DFT results

Crystal; Functional; Remark; 0 K thermochemical limit for the reaction [eV]
gas-phase dissociative ionization e⁻ + HfCp2Cl2 → HfCpCl2 + Cp⁺ + 2 e⁻; PBE0-D3(BJ)//ωB97X-D3(BJ); not checked against measurements; 12.11